At the r2SCAN level, an O atom (bonded to 2 Ga and 2 Zn; 3.24 Å from the defect) at interstitial H (charge -1; as a hydroxyl; nearest metals Ga at 2.6 Å, Ga at 2.6 Å, Zn at 3.1 Å, Zn at 3.1 Å and Zn at 3.2 Å) in amorphous InGaZnO₄ quenched at 3 K/ps (remark: not checked against measurements; a learned potential made the glass; metals trap two of the electrons, and in HSE06 such forms are almost never as stable as charge +1; includes a lasting rearrangement of the glass; without the cell's charged background, about 0.2 eV higher per unit of positive charge; with the core hole its sign may differ) shows an initial-state O 1s core-level binding energy shift relative to the O average in the defect-free film of 0.59 eV and an initial-state ΔBE(O 1s) vs. the same atom without the defect of -0.23 eV. According to PBEsol, the band of the O-H stretch of hydrogen-bonded OH bonded to Si (the higher in wavenumber of 2 such; 2 modes per cell) at the reacting site after the step O-H* + SiMe3Cl → O-SiMe3* + HCl on amorphous SiO₂ slab bearing 4.1 OH per square nanometer of surface (1.5 nm² cell) (remark: not checked against measurements; one small patch, and a learned potential made the glass; the product may have lower forms) has an I_IR per cell (E ⊥ surface) of 30 km/mol.